| Crystal | Symmetry | System | Theory | Result | lab value |
|---|---|---|---|---|---|
| VNiP | No. 62 | - | DFT-r2SCAN | density 6.79 g/cc; electronic DOS g(E<sub>F</sub>) 0.34 per eV per atom | - |
| RbBiSi2O6 | C2 | - | DFT-r2SCAN | density 4.34 g/cc; decomposition energy (negative if stable) 130 meV atom⁻¹; cohesive energy E<sub>c</sub> 5.30 eV per atom | - |
| TmOs<sub>3</sub>B<sub>2</sub> | No. 191 | - | DFT-PBE | density 15.78 g/cc; electronic DOS g(E<sub>F</sub>) 0.47 per eV per atom | - |
| SrHg<sub>2</sub>InTe<sub>4</sub> | No. 16 | - | DFT-r2SCAN | density 6.82 g/cc; decomposition energy (negative if stable) 59 meV atom⁻¹; cohesive energy E<sub>c</sub> 2.46 eV per atom | - |
| KCH<sub>3</sub> | No. 186 | - | DFT-r2SCAN | density 1.43 g/cc; decomposition energy (negative if stable) 78 meV atom⁻¹; cohesive energy E<sub>c</sub> 3.27 eV per atom | - |
| Ce<sub>3</sub>Co<sub>2</sub>Ge<sub>7</sub> | No. 65 | - | DFT-r2SCAN | density 7.70 g/cc; cohesive energy E<sub>c</sub> 4.65 eV per atom; electronic DOS g(E<sub>F</sub>) 0.844 per eV per atom | - |
| BaRhSi | No. 198 | - | r²SCAN+rVV10 | density 6.17 g/cc; cohesive energy E<sub>c</sub> 5.03 eV per atom; electronic DOS g(E<sub>F</sub>) 0.78 per eV per atom | - |
| La<sub>3</sub>Th<sub>4</sub>Pt<sub>3</sub> | No. 186 | - | DFT-r2SCAN | density 10.97 g/cc; decomposition energy (negative if stable) 21 meV atom⁻¹; cohesive energy E<sub>c</sub> 6.06 eV per atom; electronic DOS g(E<sub>F</sub>) 0.99 per eV per atom | - |
| LiMnNiSi | No. 216 | - | DFT-r2SCAN | density 5.25 g/cc; decomposition energy (negative if stable) 85 meV atom⁻¹; cohesive energy E<sub>c</sub> 3.86 eV per atom; electronic DOS g(E<sub>F</sub>) 0.24 per eV per atom | - |
| Lu<sub>2</sub>H<sub>2</sub>TeSe | No. 156 | - | DFT-r2SCAN | density 9.06 g/cc; decomposition energy (negative if stable) 29 meV atom⁻¹; cohesive energy E<sub>c</sub> 4.36 eV per atom | - |
| MnFeCoNi | No. 99 | - | DFT-r2SCAN | density 7.95 g/cc; cohesive energy E<sub>c</sub> 4.51 eV per atom; electronic DOS g(E<sub>F</sub>) 0.603 per eV per atom | - |
| Na<sub>6</sub>CeO<sub>5</sub> | No. 107 | - | r²SCAN+rVV10 | density 3.55 g/cc; decomposition energy (negative if stable) 8 meV atom⁻¹; cohesive energy E<sub>c</sub> 4.15 eV per atom | - |
| PtI2 | I41/a | - | r²SCAN+rVV10 | density 7.85 g/cc; cohesive energy E<sub>c</sub> 3.16 eV per atom | PtI2 (P21/c): density = 7.65 g/cm³; PtI2 (phase not stated): cohesive energy = 2.87 eV per atom (heats of formation) |
| ZnAl2Te4 | I-42m | - | DFT-r2SCAN | density 4.84 g/cc; decomposition energy (negative if stable) 7 meV atom⁻¹; cohesive energy E<sub>c</sub> 3.11 eV per atom | ZnAl2Te4 (defect chalcopyrite (uncertain), I-4): density = 4.95 g/cm³ |
| LiRhIn<sub>2</sub> | No. 225 | - | DFT-r2SCAN | density 8.35 g/cc; cohesive energy E<sub>c</sub> 3.45 eV per atom; electronic DOS g(E<sub>F</sub>) 0.35 per eV per atom | - |
| Ba2Be2HfO6 | R-3m | - | DFT-r2SCAN | density 6.41 g/cc; decomposition energy (negative if stable) 29 meV atom⁻¹; cohesive energy E<sub>c</sub> 6.42 eV per atom | - |
| LuIrTe | No. 216 | - | DFT-PBE | density 12.01 g/cc; decomposition energy (negative if stable) 163 meV atom⁻¹; cohesive energy E<sub>c</sub> 5.47 eV per atom; electronic DOS g(E<sub>F</sub>) 0.07 per eV per atom | - |
| Cd4GaSbTe4 | R3m | - | r²SCAN+D3 | density 5.74 g/cc; decomposition energy (negative if stable) 28 meV atom⁻¹ | - |
| LiAg<sub>2</sub>InF<sub>6</sub> | No. 225 | - | DFT-r2SCAN | density 5.86 g/cc; cohesive energy E<sub>c</sub> 3.69 eV per atom | - |
| ScAlBC | No. 164 | - | DFT-r2SCAN | density 3.55 g/cc; cohesive energy E<sub>c</sub> 5.96 eV per atom; electronic DOS g(E<sub>F</sub>) 0.18 per eV per atom | - |
| Cu3Ge4ReO12 | R-3 | - | DFT-r2SCAN | density 7.33 g/cc; decomposition energy (negative if stable) 241 meV atom⁻¹; cohesive energy E<sub>c</sub> 4.72 eV per atom | - |
| B2 ScMg | - | - | DFT-PBE | density 2.47 g/cc; decomposition energy (negative if stable) -4 meV atom⁻¹; cohesive energy E<sub>c</sub> 2.85 eV per atom; electronic DOS g(E<sub>F</sub>) 1.30 per eV per atom | - |
| SrRe<sub>2</sub>P<sub>2</sub> | No. 139 | no spin | DFT-r2SCAN | density 9.08 g/cc; cohesive energy E<sub>c</sub> 5.30 eV per atom; electronic DOS g(E<sub>F</sub>) 0.67 per eV per atom | - |
| (C<sub>6</sub>H<sub>2</sub>O<sub>2</sub>Cl<sub>2</sub>)(Br<sub>2</sub>) | No. 2 | - | r²SCAN+D4 | density 2.33 g/cc | - |